AuIn2 (P21/m), (001) surface, ending in In over Au by DFT-r2SCAN -> average surface energy of the two slab faces 0.55 J m-2, mean tensile surface stress τ (in-plane average) 0.7 N/m
Hf$_{5}$AlSn$_{2}$ (I4/mcm, No. 140), (110) face, Hf$_{2}$Sn$_{2}$-terminated, with 2 Hf beneath and, on the other side, terminated by 2 Hf, with Sn beneath by DFT-r2SCAN -> average surface energy of the two slab faces 1.70 J m-2, mean tensile surface stress τ (in-plane average) 2.2 N/m
CdSnSbAs (Cc, No. 9), (001) face, terminated by half a plane of SbAs, with CdSn beneath by r2SCAN+rVV10 -> average surface energy of the two slab faces 0.66 J m-2, mean tensile surface stress τ (in-plane average) 0.9 N/m
YFe$_{4}$Si (Cmmm, No. 65), (110) face, Fe-terminated, with FeSi beneath and, on the other side, YFe-terminated, with Fe beneath by DFT-r2SCAN -> average surface energy of the two slab faces 1.94 J m-2, mean tensile surface stress τ (in-plane average) 1.3 N/m
Y$_{3}$ZnN (Pm$\bar{3}$m, No. 221), (100) face, Y$_{2}$N-terminated, with YZn beneath and, on the other side, YZn-terminated, with Y$_{2}$N beneath by DFT-r2SCAN -> average surface energy of the two slab faces 1.07 J m-2, mean tensile surface stress τ (in-plane average) 0.8 N/m
ScVPt2Sn2 (Pmn21), (001) surface, ending in half a plane of Pt over ScVSn2 and, on the other side, ending in half a plane of Pt over Pt by DFT-r2SCAN -> average surface energy of the two slab faces 1.63 J m-2, mean tensile surface stress τ (in-plane average) 1.0 N/m
La2MgIn8 (P4/mmm), (001) surface, ending in Mg over 2 In and, on the other side, ending in 2 In over LaIn by DFT-r2SCAN -> average surface energy of the two slab faces 0.82 J m-2, mean tensile surface stress τ (in-plane average) 1.7 N/m
LaMgPd (P-62m), (11-20) surface, ending in half a plane of Mg over 2 Mg and, on the other side, ending in half a plane of Mg over 2 La by DFT-r2SCAN -> average surface energy of the two slab faces 0.98 J m-2, mean tensile surface stress τ (in-plane average) 1.1 N/m
UV2Al20 (Fd-3m), (100) surface, ending in U (out of UAl4) over 4 Al and, on the other side, ending in 2 Al over 4 Al (out of UAl4) and 2 Al by DFT-r2SCAN -> average surface energy of the two slab faces 1.35 J m-2, mean tensile surface stress τ (in-plane average) 2.3 N/m
LaMg$_{4}$Co (Pmma, No. 51), (001) face, Mg-terminated, with 2 Mg beneath and, on the other side, Co-terminated, with 2 Mg beneath by DFT-r2SCAN -> average surface energy of the two slab faces 0.86 J m-2, mean tensile surface stress τ (in-plane average) 0.3 N/m
Zr$_{2}$NbPd (P4/mmm, No. 123), (100) face, NbPd-terminated, with 2 Zr beneath and, on the other side, terminated by 2 Zr, with NbPd beneath by DFT-r2SCAN -> average surface energy of the two slab faces 2.13 J m-2, mean tensile surface stress τ (in-plane average) 1.1 N/m
PdCrTeO$_{6}$ (P4$_{2}$nm, No. 102), (001) face, terminated by half a plane of TeO$_{2}$, with 2 O beneath and, on the other side, terminated by half a plane of TeO$_{2}$, with PdO$_{2}$ beneath by DFT-r2SCAN -> average surface energy of the two slab faces 1.21 J m-2, mean tensile surface stress τ (in-plane average) 2.2 N/m
HfCr$_{2}$ (Fd$\bar{3}$m, No. 227), (110) face, Cr-terminated, with HfCr beneath and, on the other side, HfCr-terminated, with Cr beneath by DFT-r2SCAN -> average surface energy of the two slab faces 2.20 J m-2, mean tensile surface stress τ (in-plane average) 0.2 N/m
CaAuSb (P63mc), (10-12) surface, ending in half a plane of Au over Sb and 2 Ca and, on the other side, ending in half a plane of Au over Sb by DFT-r2SCAN -> average surface energy of the two slab faces 0.62 J m-2, mean tensile surface stress τ (in-plane average) 0.5 N/m
CaMgMnF$_{6}$ (P$\bar{3}$1c, No. 163), (10$\bar{1}$1) face, terminated by F (out of MgF), with F, Mn and MgF beneath and, on the other side, F-terminated, with Mg (out of MgF) and F beneath by r2SCAN+U -> average surface energy of the two slab faces 0.64 J m-2, filled surface-state position with respect to the VB maximum 0.70 eV, offset of the empty surface band minimum below the bulk CBM 0.17 eV, mean tensile surface stress τ (in-plane average) 0.1 N/m
Nb2CS MAX phase (P63/mmc), (10-11) surface, ending in Nb over C and, on the other side, ending in S over Nb and C by DFT-r2SCAN -> average surface energy of the two slab faces 1.65 J m-2, mean tensile surface stress τ (in-plane average) 2.8 N/m